Computed values

compound	system	theory	remark	adsorption energy difference from the bare surface (positive if weaker) [eV]
(CH₃)₂NNH₂ adsorbed on ethylbenzene-precovered Mo(110) (1.7 PhEt/nm²)	1.75 nm² cell, PhEt: ethylbenzene	rev-vdW-DF2	this method missed its lab check on clean surfaces; the search may have missed a lower arrangement of the layer; the clean surface's cell may differ in width	0.48
chd adsorbed on Ir(111) precovered with 1.9 (MeCp) per nm²	1.61 nm² cell, chd: 1,3-cyclohexadiene	RPBE//rev-vdW-DF2	the same calculation in rev-vdW-DF2 missed its lab check on clean surfaces; the clean surface's cell may differ in width	0.71
AlH3(N(CH3)3) adsorbed on Al-terminated θ-CuAl2(001) precovered with 3.3 (Cp) per nm²	1.83 nm² cell	r2SCAN+rVV10//rev-vdW-DF2	the same calculation in rev-vdW-DF2 missed its lab check on clean surfaces; the surface itself rearranges; an adsorbed state may be short-lived; the search may have missed a lower arrangement of the layer; the clean surface's cell may differ in width	0.95
CH<sub>3</sub>CH<sub>2</sub>O on Ru(0001) with 3.1 Me-amd nm⁻² preadsorbed	1.59 nm² cell, Me-amd: N,N'-dimethylacetamidinate	r2SCAN+rVV10//rev-vdW-DF2	the same calculation in rev-vdW-DF2 missed its lab check on clean surfaces; the clean surface's cell may differ in width	0.89
SiH3SiHSiH3 adsorbed on Si-terminated TaSi2(10-12) precovered with 6.5 I per nm²	1.53 nm² cell	RPBE//rev-vdW-DF2	the same calculation in rev-vdW-DF2 missed its lab check on clean surfaces; the surface itself rearranges; the layer rearranges into a higher form than its reference, and a lower one may exist; an adsorbate has partly split; an adsorbed state may be short-lived; the search may have missed a lower arrangement of the layer	2.56
RuCl2(CO)3 adsorbed on Al-terminated RuAl(100) precovered with 3.7 C2H5 per nm²	1.07 nm² cell	optB88-vdW//rev-vdW-DF2	the same calculation in rev-vdW-DF2 missed its lab check on clean surfaces; the layer rearranges into a higher form than its reference, and a lower one may exist; an adsorbed state may be short-lived; it may split as it lands; it binds differently on the clean surface	0.89
MoF<sub>6</sub>* on Si-terminated tetragonal MoSi<sub>2</sub>(112) with F* preadsorbed at 7.3 nm⁻²	1.24 nm² cell	RPBE//rev-vdW-DF2	the same calculation in rev-vdW-DF2 missed its lab check on clean surfaces; the surface itself rearranges; the layer rearranges into a higher form than its reference, and a lower one may exist; a ligand has nearly left the adsorbed molecule; may include a further rebuilding of the surface	1.85
RhH(PF<sub>3</sub>)<sub>4</sub> on Rh(111) with 7.6 preadsorbed H atoms per nm²	1.57 nm² cell	r2SCAN+rVV10//rev-vdW-DF2	the same calculation in rev-vdW-DF2 missed its lab check on clean surfaces; the slab's lower magnetic state isn't used; it binds differently on the clean surface	-0.30
SiH<sub>3</sub> adsorbed on Co/Si-terminated CoSi(100) precovered with 1.3 iPr-amd per nm²	1.56 nm² cell, iPr-amd: N,N'-diisopropylacetamidinate	r2SCAN+rVV10//rev-vdW-DF2	the same calculation in rev-vdW-DF2 missed its lab check on clean surfaces; the slab's lower magnetic state isn't used; the clean surface's cell may differ in width	-0.14
TiCpCl3 adsorbed on Al-terminated Al3Ti(110) precovered with 5.0 C2H5 per nm²	1.4 nm² cell	rev-vdW-DF2	this method missed its lab check on clean surfaces; it binds differently on the clean surface	0.45
atomic H adsorbed on Al/Sc-terminated Al3Sc(111) precovered with 2.5 (MeCp) per nm²	2.03 nm² cell	r2SCAN+rVV10//rev-vdW-DF2	the same calculation in rev-vdW-DF2 missed its lab check on clean surfaces; the surface itself rearranges; may include a further rebuilding of the surface; the clean surface's cell may differ in width	0.10
AlH(CH<sub>3</sub>)<sub>2</sub> on Al/Rh-terminated RhAl(110) with 3.0 preadsorbed PF<sub>3</sub> per nm²	1.01 nm² cell	RPBE//rev-vdW-DF2	the same calculation in rev-vdW-DF2 missed its lab check on clean surfaces; a bond is so stretched that an adsorbate may be little more than its pieces	0.61